Calculations on diffusion of the Al self-interstitial along the coincidence interface of RuAl(110) with N-terminated TiN(111) (matched at 13:21 surface cells, rotated by 11.3°, TiN strained by 1.7% and -1.2%) with r2SCAN (remark: this method missed its lab check; an idealized interface; the defect's lowest form includes an antisite, and might come apart) yield a segregation energy relative to the same defect in bulk RuAl (negative = favourable) of -2.54 eV.